Simulation summary

compound  space group  case  theory  remark  electron capture barrier from Marcus theory (initial charge state +2) [eV]
indium gallium zinc oxide (InGaZnO$_4$)  P2/m, #10  $\mathrm{V_{In}}$-$\mathrm{V_{O}}$ complex, cation-ordered, In site with 6 O neighbours (mean 2.19 Å) and O site with 3 In + 1 Zn neighbours (mean 2.12 Å), moment 1 μB in charge state +2 and 2 μB in charge state +1, metastable configuration at charge +2  HISS  may be a broken-symmetry spin state; one charge is never the lowest (negative U); other motions may carry the capture; from an extrapolated curve; such barriers missed their lab check, and real ones can be far lower  1.06